ωB97X-D3(BJ) gives the gas-phase protolysis Hf(N(CH3)2)3Cp + HI → Hf(N(CH3)2)2CpI + HN(CH3)2 a d(Hf–I) of the new bond in the first product of 2.75 Å, a Mayer bond order of the first product's new hafnium–iodine bond of 0.99, a Hirshfeld charge of Hf in the first product of 0.54 e, a r_H–N (new bond in product 2) of 1.01 Å and a Mayer bond order of the second product's new hydrogen–nitrogen bond of 0.98.

ωB97X-D3(BJ) predicts that the gas-phase protolysis HfF3I + HI → HfF2I2 + HF has a d(Hf–I) of the new bond in the first product of 2.66 Å, a Mayer bond order of the first product's new hafnium–iodine bond of 1.16, a Hirshfeld charge of Hf in the first product of 0.72 e, a r_H–F (new bond in product 2) of 0.93 Å and a Mayer bond order of the second product's new hydrogen–fluorine bond of 0.97.

ωB97X-D3(BJ) predicts that the ligand redistribution HfI<sub>4</sub>(g) + SiH(CH<sub>3</sub>)<sub>3</sub>(g) → HfHI<sub>3</sub>(g) + SiI(CH<sub>3</sub>)<sub>3</sub>(g) has a length of the reacting Hf–I bond in the first reactant of 2.64 Å, a Mayer bond order (MBO) of the reactive Hf–I bond in the first reactant of 1.26, a first reactant's Hirshfeld charge on hafnium of 0.39 e, a d(Si–H) of the reacting bond in the second reactant of 1.49 Å, a Mayer bond order of the second reactant's reacting silicon–hydrogen bond of 0.94 and a Si Hirshfeld charge (reactant 2) of 0.36 e.